Simulation summary

r2SCAN+rVV10 gives a-As₇Se₉₃ (remark: a learned potential made the glass; this method failed its lab check; its conductivities tend to be low) an Allen–Feldman thermal conductivity κAF at 300 K of 0.132 W/(m·K) and a thermal diffusivity at 300 K of 0.104 mm²/s.
r2SCAN+rVV10 gives a-Si₇₃H₂₇ (at.%, mass density 2.288 g cm⁻³) (remark: a learned potential made the glass; this method failed its lab check; its conductivities tend to be low) an Allen–Feldman thermal conductivity κAF at 300 K of 0.607 W/(m·K) and a thermal diffusivity at 300 K of 0.326 mm²/s.
r2SCAN+rVV10 predicts that a-Al₀.₅₅Hf₀.₂₄Si₀.₂₁O₁.₀₈₉N₀.₄₂₄ (remark: a learned potential made the glass; this method failed its lab check; its conductivities tend to be low) has an Allen–Feldman thermal conductivity κAF at 300 K of 0.920 W/(m·K) and a thermal diffusivity at 300 K of 0.403 mm²/s.
r2SCAN+rVV10 gives a-Si₂₀B₇₂C₈ (at.%, mass density 2.234 g cm⁻³) (remark: a learned potential made the glass; this method failed its lab check; its conductivities tend to be low) an Allen–Feldman thermal conductivity κAF at 300 K of 1.03 W/(m·K) and a thermal diffusivity at 300 K of 0.458 mm²/s.
r2SCAN+rVV10 gives a-(ZrO₂)₀.₈₃(WO₃)₀.₁₇ (remark: a learned potential made the glass; this method failed its lab check; its conductivities tend to be low) an Allen–Feldman thermal conductivity κAF at 300 K of 0.907 W/(m·K) and a thermal diffusivity at 300 K of 0.378 mm²/s.
r2SCAN+rVV10 gives a-Ge₄₅Sb₂₅Te₃₀ (remark: a learned potential made the glass; this method failed its lab check; its conductivities tend to be low) an Allen–Feldman thermal conductivity κAF at 300 K of 0.165 W/(m·K) and a thermal diffusivity at 300 K of 0.125 mm²/s.
r2SCAN+rVV10 gives a-AlO₀.₇₆₆N₀.₄₉ (remark: a learned potential made the glass; this method failed its lab check; its conductivities tend to be low) an Allen–Feldman thermal conductivity κAF at 300 K of 1.53 W/(m·K) and a thermal diffusivity at 300 K of 0.649 mm²/s.
r2SCAN+rVV10 gives a-(Al₂O₃)₀.₄₆(SiO₂)₀.₄₆₇(TiO₂)₀.₀₇₃ (remark: a learned potential made the glass; this method failed its lab check; its conductivities tend to be low) an Allen–Feldman thermal conductivity κAF at 300 K of 1.13 W/(m·K) and a thermal diffusivity at 300 K of 0.523 mm²/s.
r2SCAN+rVV10 gives a-(SiO₂)₀.₆₃(B₂O₃)₀.₂₀₅(P₂O₅)₀.₁₆₄ (remark: a learned potential made the glass; this method failed its lab check; its conductivities tend to be low) an Allen–Feldman thermal conductivity κAF at 300 K of 0.752 W/(m·K) and a thermal diffusivity at 300 K of 0.442 mm²/s.
r2SCAN+rVV10 predicts that a-(SnO₂)₀.₅₆(ZnO)₀.₄₄ (remark: a learned potential made the glass; this method failed its lab check; its conductivities tend to be low) has an Allen–Feldman thermal conductivity κAF at 300 K of 0.825 W/(m·K) and a thermal diffusivity at 300 K of 0.317 mm²/s.
r2SCAN+rVV10 gives a-(In₂O₃)₀.₆₅₃(WO₃)₀.₂₁₅(SiO₂)₀.₁₃₂ (remark: a learned potential made the glass; this method failed its lab check; its conductivities tend to be low) an Allen–Feldman thermal conductivity κAF at 300 K of 0.669 W/(m·K) and a thermal diffusivity at 300 K of 0.284 mm²/s.
r2SCAN+rVV10 gives a-Ge₃₃Te₃₅Se₃₂ (remark: a learned potential made the glass; this method failed its lab check; its conductivities tend to be low) an Allen–Feldman thermal conductivity κAF at 300 K of 0.135 W/(m·K) and a thermal diffusivity at 300 K of 0.108 mm²/s.